Computed values

Formula & Symmetry & Case & Theory & Result \\
\hline
tetragonal MnSnN₂ & I4̄2d & in the unit cell of ZnSnN₂ & TASK & density of states within about 0.2 eV of the Fermi energy 0.021 states/eV per atom; spin polarisation near the Fermi level 99.39 %; largest local magnetic moment (spin contribution) 4.444 μ_B \\
tetragonal RhCo₅ & P4/mmm & - & GGA-PBEsol & density of states within about 0.2 eV of the Fermi energy 1.302 states/eV per atom; spin polarisation near the Fermi level -46.34 %; G_VRH 112.5 GPa; isotropic Young's modulus in the Voigt–Reuss–Hill (VRH) scheme 291.7 GPa; stiffness matrix element C11 417.8 GPa; stiffness matrix element C12 100.5 GPa \\
hexagonal HfTaCSb & P6₃mc & in the unit cell of HfZrCSb & r2SCAN+rVV10 & density of states within about 0.2 eV of the Fermi energy 0.396 states/eV per atom \\
monoclinic YScC & P2/m & +0.8% strain applied along the [010] axis & SCAN & density of states within about 0.2 eV of the Fermi energy 0.768 states/eV per atom \\